TPSS predicts that NiRu in P4/mmm (on the lattice of NiPt) has a density of states within about 0.2 eV of the Fermi level of 1.458 states/eV per atom, a mean Fermi velocity of 3.635 10⁵ m/s and a largest spin moment on one atom of 0.001 μB.
HSE06 hybrid DFT gives Ga3Al2N4P in R3m (under biaxial strain of +1% in the (10-10) plane, other dimensions fixed) a density of states within about 0.2 eV of the Fermi level of 0.046 states/eV per atom, an energy relative to the unstrained cell of 3.165 meV/atom and a mean in-plane stress, positive in tension of 3.904 GPa.